First-principles data

elementary step cyclo[C(CH2CH3)CH2CH2CH2CH2CH2]* → cyclo[C(CH2CH3)CH2CH2CH2CH2CH]* + H* on the Mo(110) surface by rev-vdW-DF2 (remark: not checked against measurements) → reaction energy (each species adsorbed separately) -0.78 eV
one Ru interstitial in FSG (SiOF) with 7% F, q = +1, cell-to-cell mean by r2SCAN (remark: not checked against measurements; the glass is a bond-switching model) → barrier to migrate 10 Å from its lowest site 0.51 eV
InGaZnO4 with an amorphous structure, Ga atom (bonded to 4 O; 2.70 Å from the defect) at interstitial H (charge -1; as a hydroxyl; nearest metals Zn at 2.3 Å, Zn at 2.5 Å, Ga at 2.6 Å, Zn at 2.6 Å and Ga at 2.7 Å) by HSE06 on r2SCAN geometries (remark: such values missed their lab check; a learned potential made the glass; metals trap two of the electrons, and in HSE06 such forms are almost never as stable as charge +1) → quadrupole coupling C_Q of ⁷¹Ga 17.8 MHz
pseudomorphic Mg on bare ZrN(100), 1 monolayer by r2SCAN+rVV10 → work function 3.01 eV, shortest distance from the first layer to substrate N 2.22 Å, magnitude of the top layer's Hirshfeld spin moment per atom 0.00 μB
amorphous Al2O3 with 7.2 OH per nm², intact adsorbed CH2F2, coverage 0.90 per nm² by r2SCAN on r2SCAN+rVV10 geometries (remark: one small patch, and a learned potential made the glass; the surface is metastable, as it has a lower form) → shift of the vacuum level by the adsorbate (relative to the adsorbate-free surface) -0.39 eV
a-HfO2 with an OH site density of 6.7 sites/nm², reaction C3H9OSi* + H* → C3H10OSi at a full inhibitor layer of chlorotrimethylsilane (bound by SiMe3Cl + H* → SiC3H9* + HCl; 2.5 per nm²), 1.19 nm² supercell by transition-state theory on HSE06-D3(BJ)//r2SCAN+rVV10 (remark: r2SCAN+rVV10 missed its lab check on layers' densities and losses; one patch of a glass that a learned potential made) → Arrhenius activation energy of the forward reaction (250 °C) 0.70 eV, log10 of the rate constant of the forward reaction in s⁻¹ (250 °C) 5.6, Arrhenius activation energy of desorption of the gaseous product (250 °C) 1.45 eV, log10 of the rate constant of desorption of the gaseous product in s⁻¹ (250 °C) 4.4
gaseous IrS2, name: iridium disulfide by ωB97M-V//ωB97X-D3(BJ) (remark: not checked against measurements) → anion vertical detachment energy 3.27 eV
AlH(CH3)Br(ads) → AlH(CH3)(ads) + Br(ads) on Al-terminated Al3Ti(110) by harmonic transition-state theory on rev-vdW-DF2 (remark: this method missed its lab check on barriers) → log10 of the forward rate constant in s⁻¹ (200 °C) 11.4, log10 of the forward rate constant in s⁻¹ (300 °C) 11.6, log10 of the forward rate constant in s⁻¹ (400 °C) 11.7, log10 of the backward rate constant in s⁻¹ (300 °C, per site at unit coverages) 12.6, log10 of the reaction probability per collision from the gas (300 °C) 0.0
cleavage of the TaF4–H bond in gas-phase TaHF4 by r2SCAN-D4//ωB97X-D3(BJ) (remark: not checked against measurements) → bond dissociation energy at 0 K 2.89 eV
GaF3(01-12) with one added GaF3 unit, reaction Ga(acac)3* → Ga(acac)3(g) at the added Ga atom (originally bonded to 6 F), 2.01 nm² surface cell by r2SCAN+rVV10 (remark: not checked against measurements; a state may be metastable; crowded by its periodic images) → desorption energy of the etch product 2.95 eV
interstitial H in non-crystalline In-Ga oxide of metal ratio In:Ga = 1:5, structure 2, 180 atoms per cell, EF = EC, μ = ½E(H2) by r2SCAN (remark: a learned potential made the glass; the activation energy is too high, to judge by measurements) → lowest formation energy plus long-range migration barrier (charge +1) 0.65 eV
Re–Bi pair (neutral atoms, isolated), positive sign corresponds to δ+ on Bi, lowest electronic state obtained by scalar-relativistic r2SCAN → dipole moment (0.45 Å apart) -1.20 D, dipole moment (0.5 Å apart) -0.05 D, dipole moment (0.6 Å apart) 2.37 D, dipole moment (0.7 Å apart) 2.78 D, dipole moment (0.8 Å apart) 2.78 D, dipole moment (0.9 Å apart) 2.37 D
a-InGaZnO (In:Ga:Zn = 5:1:3), O atom (bonded to 2 In and 1 Ga; 2.90 Å from the defect) at an O vacancy holding one H (charge +1; as H on metal; the missing O was bonded to 3 In and 1 Zn; nearest metals In at 1.9 Å, In at 2.5 Å, In at 2.5 Å, Zn at 2.6 Å and In at 3.3 Å) by HSE06 on r2SCAN geometries (remark: such values missed their lab check; a learned potential made the glass; includes a lasting rearrangement of the glass) → quadrupole coupling C_Q of ¹⁷O 4.95 MHz
reaction Ru(cymene)(tmm)* + O* → Ru(cyclo[C(CH(CH3)2)CHCHC(CH2)CHCH])(tmm)* + OH* on Ru(0001), cymene: p-cymene, tmm: trimethylenemethane by RPBE//rev-vdW-DF2 (remark: this method puts whole depositions too far uphill) → reaction energy (each species adsorbed separately) -1.60 eV
Si(OEt)4 adsorbed on bare TiN(100), undissociated, 0.86 molecules/nm² by r2SCAN+rVV10 → deformation energy of the surface 0.62 eV, deformation energy of the adsorbate 3.74 eV, interaction energy of the deformed adsorbate and surface -6.42 eV, nonlocal dispersion term of the adsorption energy -0.99 eV
amorphous SiO2 with 4.1 OH per nm², band of the symmetric C-H stretch of CH3 bonded to N (2 modes per cell) at the reacting site before the step O-H* + O-SiMe2(NMe2)* → (O)2SiMe2* + HNMe2 (earlier: SiMe2(NMe2)2 binds at O-H and loses NMe2 as HNMe2), 1.5 nm² cell by r2SCAN+rVV10 (remark: such values missed their lab check in r2SCAN+rVV10; one small patch, and a learned potential made the glass) → harmonic wavenumber (intensity-weighted mean) 2959 cm-1, anharmonic wavenumber (Morse estimate) 2787 cm-1, harmonic wavenumber with D in place of H 2133 cm-1
K single atom on pristine InSe monolayer, free-standing, at the saddle point for penetration through the sheet by r2SCAN+rVV10 → distance from the sheet's mid-plane 0.69 Å, Bader charge of K 0.72 e, Hirshfeld moment of K 0.03 μB, net spin moment 1 μB, shortest K-Se distance 3.00 Å, shortest K-In distance 3.01 Å
Si–O bond cleavage in SiH3–OSiH3 (hydrogen silsesquioxane cluster model) by F⁻ in aqueous solution, 3 extra explicit H2O, [etchant] = 1 M, associative pathway by r2SCAN-D4/SMD//B3LYP-D4 (remark: this method missed its lab check; rough, as its top isn't a saddle) → Gibbs energy barrier at 25 °C (largest rise from the reactants or any minimum reached first) 61.4 kJ/mol, log10 of the Eyring rate per bond in s⁻¹ (25 °C, 1 mol/L of etchant) 2.0
antiparallel-stacked heterobilayer of ZrS2 atop GaSe with the stacking sequence AbbA CbA, anion positions in capital letters, lowest plane first, strained to remove the lattice mismatch by r2SCAN+rVV10 (remark: not checked against measurements) → energy relative to AbbA BaC stacking -11.16 meV per unit cell, interlayer spacing between the facing atomic planes 3.126 Å, electrostatic potential step (vacuum above minus below) -58.7 mV, interlayer shear mode of rigid layers 16.9 cm-1, interlayer breathing mode of rigid layers 31.8 cm-1, electron transfer from the lower layer to the upper 1.72 ×10¹² cm⁻²
dissociation of adsorbed N2H4 into 2 adsorbed NH2 on Rh(111) with 3.0 preadsorbed CH2CHCH2 per nm², surface cell area 1.01 nm² by RPBE//rev-vdW-DF2 → activation barrier from the adsorbed reactant 0.53 eV, reverse activation barrier from the separately adsorbed products 1.57 eV, energy of the transition state less that on the clean surface, both relative to the gas 0.83 eV
a-InGaZnO (In:Ga:Zn = 1:1:2), In atom (neighbours O at 2.07, 2.12, 2.12, 2.18 and 2.18 Å; nearest metal Zn at 2.91 Å; 4.66 Å from the defect) at an O vacancy holding one H (charge 0; as H on metal; the missing O was bonded to 1 Ga and 3 Zn; nearest metals Zn at 1.8 Å, Ga at 1.8 Å, Zn at 2.9 Å, Zn at 3.4 Å and Zn at 3.4 Å) by LAK on r2SCAN geometries (remark: not checked against measurements; a learned potential made the glass; the isotropic part lacks core polarization; this form is never the stable one in HSE06) → isotropic ¹¹⁵In hyperfine coupling 42.5 MHz, principal ¹¹⁵In hyperfine value (smallest in size) 39.6 MHz, principal ¹¹⁵In hyperfine value (middle in size) 40.2 MHz, principal ¹¹⁵In hyperfine value (largest in size) 47.6 MHz
product adduct of the vapor-phase abstraction step InCl3 + SiH3 → InCl2 + SiH3Cl, multiplicity: doublet by ωB97X-D3(BJ) → In-Cl distance (bond that the reaction breaks) 2.83 Å, In-Cl Mayer bond order (bond that the reaction breaks) 0.24, Si-Cl distance (bond that the reaction forms) 2.10 Å, Si-Cl Mayer bond order (bond that the reaction forms) 0.95
amorphous In-Ga oxide (In:Ga = 3:1), O vacancy holding one H (charge 0; as H on metal; the missing O was bonded to 2 In and 2 Ga; nearest metals Ga at 2.0 Å, In at 2.3 Å, Ga at 2.4 Å, In at 2.4 Å and Ga at 3.4 Å) by HSE06 (remark: not checked against measurements; a learned potential made the glass; it may ionize in a larger cell) → energy relative to the mean of the two neighbouring charge states (positive if this form is never stable) 0.64 eV
thermal ALD of NbSi2 on Si-terminated NbSi2(10-12) using Nb(CH3O)5, SiHCl3 and H2 in sequence, doses: 10 Pa for 2 s then 100 Pa for 10 s then 100 Pa for 10 s, with 5 s purges by a mean-field microkinetic model on r2SCAN+rVV10//rev-vdW-DF2 (worse than guessing on published processes) (remark: this model missed its lab check; growth from the precursor alone may be false; the model has no sink for the precursor's carbon, so any that stays limits growth; some by-products' volatility is assumed; saturation is unsure, as dense layers rebuild the surface; no growth of NbSi2, with solid SiO2 favoured; that may be false, as this functional puts deposition too far uphill) → net Nb growth per cycle (300 °C) -0.022 atoms/nm², net Si growth per cycle (300 °C) -0.045 atoms/nm², net Nb growth per cycle (400 °C) -0.064 atoms/nm², net Si growth per cycle (400 °C) -0.13 atoms/nm²
aqueous-phase silicon–oxygen bond cleavage by HF in hydrogen silsesquioxane modeled as the SiH3–OSiH3 cluster, 3 extra explicit H2O, [etchant] = 1 M, associative pathway by r2SCAN-D4/SMD//B3LYP-D4 (remark: this method missed its lab check) → Gibbs energy barrier at 25 °C (largest rise from the reactants or any minimum reached first) 45.7 kJ/mol, log10 of the Eyring rate per bond in s⁻¹ (25 °C, 1 mol/L of etchant) 4.8
lutetium-doped wurtzite Ga0.75Sc0.25N (8.33% of cation sites), cell and ions relaxed to zero stress, one Ga32Sc12Lu4N48 SQS cell, single ferroelectric domain by r2SCAN+rVV10 → clamped-ion piezoelectric constant e33 -0.84 C/m², internal-strain part of the piezoelectric constant e33 2.74 C/m², clamped-ion elastic constant C33 359 GPa
pseudomorphic Co overlayer on Ni(100) by r2SCAN+rVV10 (remark: this method missed its lab check on wetting; the reference is hcp Co, though this method puts fcc lower) → energy per atom to add monolayer 1 from the unstrained bulk metal (negative if it wets) 0.02 eV, energy per atom to add monolayer 2 from the unstrained bulk metal -0.11 eV, energy per atom to add monolayer 3 from the unstrained bulk metal -0.02 eV, change in surface energy from the first monolayer, against the bulk metal 0.05 J/m²
a-TiO2 with an OH site density of 4.1 sites/nm², reaction O-H* + Ru(cymene)(chd) → O-Ru(chd)(cymene·H)* (Ru(cymene)(chd) = (1,3-cyclohexadiene)(p-cymene)ruthenium), 1.46 nm² slab cell, gas phase at 10 Pa by transition-state theory on HSE06-D3(BJ)//r2SCAN+rVV10 (remark: r2SCAN+rVV10 missed its lab check on sticking probabilities; a lower path may exist; one patch of a glass that a learned potential made; with estimated vibrations) → log10 of the rate constant of the reaction from the adsorbed state in s⁻¹ (250 °C) -5.0
N on O's site in amorphous Ga-Zn oxide (Ga:Zn = 2:1), at an O site originally bonded to Ga at 1.85 Å, Ga at 1.92 Å, Zn at 2.20 Å, Zn at 2.24 Å by HSE06 (remark: a learned potential made the glass; not checked against measurements, and a related check on crystals missed; a single hole may be bound too weakly; one site in one model; may include the glass's own relaxation) → effective correlation energy U 0.19 eV
gaseous bis(bis(trimethylsilyl)amido)germanium (Ge(hmds)2), N atom (bonded to 2 Si and Ge; one of 2 alike), in the isolated-molecule limit by r2SCAN+rVV10 → shortest bond length N-Si 1.75 Å, longest bond length N-Si 1.76 Å, bond length N-Ge 1.88 Å
nitrogen substituting for oxygen in amorphous indium zinc oxide with In:Zn = 1:3, oxygen position formerly bound to zinc (2.02 Å) and indium (2.11, 2.11, 2.45 Å), electron chemical potential at the CBM, atomic references ½N2 and ½O2 by HSE06 (relaxed in HSE06) (remark: a learned potential made the glass; not checked against measurements, and a related check on crystals missed; one site in one model) → formation energy (charge +1) 5.23 eV, formation energy (charge 0) 4.58 eV, formation energy (charge -1) 4.15 eV
gaseous VO⁻, triplet, anion of: vanadium monoxide by ωB97M-V//ωB97X-D3(BJ) (remark: the singlet is spin-contaminated, so the true gap is probably about twice this) → electronic energy of the singlet relative to the triplet 0.44 eV